Simulation summary

formula  symmetry  system  functional  remark  result
InGaZnO4  P2/m  W on In's site, with its cations ordered, in its lowest form at each charge  DD-r²SCAN  a doubtful state; not checked against measurements  minimum principal component of the elastic dipole tensor, charge state +3, Fermi level at the valence band maximum (positive for expansion) -5.3 eV; intermediate principal component of the defect elastic dipole in charge state +3, Fermi energy at the valence-band maximum, positive for a defect that expands the host 6.8 eV; P$_{max}$(q = +3, E$_F$ = E$_{VBM}$), largest eigenvalue of the elastic dipole tensor (positive = expansion) 21.4 eV
c-In$_2$O$_3$  -  Ir substitutional on In, in its lowest form at each charge  DD-r²SCAN  not checked against measurements  lowest principal elastic dipole moment at charge 0 (positive sign: defect expands the lattice) -7.7 eV; intermediate principal elastic dipole component, charge 0 (sign convention: positive = expansive) -5.3 eV; largest principal value of the elastic dipole tensor in charge state 0 (positive for lattice expansion) -5.3 eV
β-Si$_3$N$_4$  #176  complex of a B substitutional on Si and a C substitutional on N, in its lowest form at each charge  DD-r²SCAN  the supercell may bias an open shell's anisotropy; not checked against measurements  minimum principal component of the elastic dipole tensor, charge state -1, Fermi level at the valence band maximum (positive for expansion) -9.5 eV; intermediate principal component of the defect elastic dipole in charge state -1, Fermi energy at the valence-band maximum, positive for a defect that expands the host -3.0 eV; P$_{max}$(q = -1, E$_F$ = E$_{VBM}$), largest eigenvalue of the elastic dipole tensor (positive = expansion) -1.9 eV
MgO  Fm-3m  Nb on Mg's site, in its lowest form at each charge  DFT-HSE06  the supercell may bias an open shell's anisotropy; not checked against measurements  minimum principal component of the elastic dipole tensor, charge state +2, Fermi level at the valence band maximum (positive for expansion) 7.1 eV; intermediate principal component of the defect elastic dipole in charge state +2, Fermi energy at the valence-band maximum, positive for a defect that expands the host 9.0 eV; P$_{max}$(q = +2, E$_F$ = E$_{VBM}$), largest eigenvalue of the elastic dipole tensor (positive = expansion) 9.0 eV
β-Ga$_2$O$_3$  #12  complex of a Mg substitutional on Ga and a vacant Ga site, in the lowest form on its migration path  DFT-HSE06  the pair may not be bound; a rival form or path lies close; not checked against measurements  minimum principal component of the elastic dipole tensor, charge state -4, Fermi level at the valence band maximum (positive for expansion) 0.4 eV; intermediate principal component of the defect elastic dipole in charge state -4, Fermi energy at the valence-band maximum, positive for a defect that expands the host 12.0 eV; P$_{max}$(q = -4, E$_F$ = E$_{VBM}$), largest eigenvalue of the elastic dipole tensor (positive = expansion) 14.2 eV
diamond cubic Si  #227  Br at an interstitial site, in the lowest form on its migration path  DFT-r2SCAN  a rival form or path lies close; this method missed its lab check  minimum principal component of the elastic dipole tensor, charge state +1, Fermi level at the valence band maximum (positive for expansion) 5.6 eV; intermediate principal component of the defect elastic dipole in charge state +1, Fermi energy at the valence-band maximum, positive for a defect that expands the host 7.9 eV; P$_{max}$(q = +1, E$_F$ = E$_{VBM}$), largest eigenvalue of the elastic dipole tensor (positive = expansion) 31.0 eV
baddeleyite-type HfO$_2$  -  complex of a vacant Hf site and Li at an interstitial site, in its lowest form at each charge  DD-r²SCAN  not checked against measurements  minimum principal component of the elastic dipole tensor, charge state -1, Fermi level at the valence band maximum (positive for expansion) -6.4 eV; intermediate principal component of the defect elastic dipole in charge state -1, Fermi energy at the valence-band maximum, positive for a defect that expands the host 1.6 eV; P$_{max}$(q = -1, E$_F$ = E$_{VBM}$), largest eigenvalue of the elastic dipole tensor (positive = expansion) 10.7 eV
rutile SnO2  P42/mnm  interstitial In, in the lowest form on its migration path  DFT-HSE06  a rival form or path lies close; not checked against measurements  minimum principal component of the elastic dipole tensor, charge state +3, Fermi level at the valence band maximum (positive for expansion) 12.1 eV; intermediate principal component of the defect elastic dipole in charge state +3, Fermi energy at the valence-band maximum, positive for a defect that expands the host 21.0 eV; P$_{max}$(q = +3, E$_F$ = E$_{VBM}$), largest eigenvalue of the elastic dipole tensor (positive = expansion) 29.2 eV
HfZrO$_4$  #7  complex of a Si substitutional on Hf and an O interstitial, an ordered alloy, in its lowest form at each charge  DFT-r2SCAN  not checked against measurements  minimum principal component of the elastic dipole tensor, charge state -2, Fermi level at the valence band maximum (positive for expansion) -0.5 eV; intermediate principal component of the defect elastic dipole in charge state -2, Fermi energy at the valence-band maximum, positive for a defect that expands the host 5.7 eV; P$_{max}$(q = -2, E$_F$ = E$_{VBM}$), largest eigenvalue of the elastic dipole tensor (positive = expansion) 25.9 eV
alpha-Al2O3  R-3c  interstitial Cu, in the lowest form on its migration path  DFT-r2SCAN  the supercell may bias an open shell's anisotropy; not checked against measurements  minimum principal component of the elastic dipole tensor, charge state +2, Fermi level at the valence band maximum (positive for expansion) 6.9 eV; intermediate principal component of the defect elastic dipole in charge state +2, Fermi energy at the valence-band maximum, positive for a defect that expands the host 10.7 eV; P$_{max}$(q = +2, E$_F$ = E$_{VBM}$), largest eigenvalue of the elastic dipole tensor (positive = expansion) 38.8 eV
rutile GeO$_2$  #136  complex of an Al substitutional on Ge and H at an interstitial site, in its lowest form at each charge  DD-r²SCAN  not checked against measurements  lowest principal elastic dipole moment at charge 0 (positive sign: defect expands the lattice) -0.1 eV; intermediate principal elastic dipole component, charge 0 (sign convention: positive = expansive) 1.8 eV; largest principal value of the elastic dipole tensor in charge state 0 (positive for lattice expansion) 8.0 eV
3C-SiC  F-43m  O on C's site, in its lowest form at each charge  DFT-HSE06  not checked against measurements  lowest principal elastic dipole moment at charge 0 (positive sign: defect expands the lattice) -3.3 eV; intermediate principal elastic dipole component, charge 0 (sign convention: positive = expansive) -3.3 eV; largest principal value of the elastic dipole tensor in charge state 0 (positive for lattice expansion) 8.7 eV
alpha-quartz SiO$_2$  #154  complex of a P substitutional on Si and a vacant O site, in its lowest form at each charge  DD-r²SCAN  the supercell may bias an open shell's anisotropy; not checked against measurements  lowest principal elastic dipole moment at charge 0 (positive sign: defect expands the lattice) -5.5 eV; intermediate principal elastic dipole component, charge 0 (sign convention: positive = expansive) -1.5 eV; largest principal value of the elastic dipole tensor in charge state 0 (positive for lattice expansion) 2.1 eV
rock-salt ZrN  Fm-3m  Ta on Zr's site next to a vacancy of Zr, in the lowest form on its migration path  RPBE  a rival form or path lies close; not checked against measurements  algebraically smallest eigenvalue of P$_{ij}$, the elastic dipole tensor (positive if the crystal expands) -9.5 eV; intermediate principal elastic dipole component (sign convention: positive = expansive) -9.5 eV; elastic dipole tensor, max. principal value (> 0 for expansion) -9.1 eV
wurtzite ZnO  P63mc  vacancy of O next to a vacancy of O, in its lowest form at each charge  DFT-r2SCAN  the pair may not be bound; not checked against measurements  lowest principal elastic dipole moment at charge 0 (positive sign: defect expands the lattice) -18.2 eV; intermediate principal elastic dipole component, charge 0 (sign convention: positive = expansive) -17.6 eV; largest principal value of the elastic dipole tensor in charge state 0 (positive for lattice expansion) -15.4 eV
2H-AlN  -  complex of a Li substitutional on Al and a Ti substitutional on Al, in its lowest form at each charge  DFT-HSE06  not checked against measurements  minimum principal component of the elastic dipole tensor, charge state -1, Fermi level at the valence band maximum (positive for expansion) -3.4 eV; intermediate principal component of the defect elastic dipole in charge state -1, Fermi energy at the valence-band maximum, positive for a defect that expands the host 12.0 eV; P$_{max}$(q = -1, E$_F$ = E$_{VBM}$), largest eigenvalue of the elastic dipole tensor (positive = expansion) 13.8 eV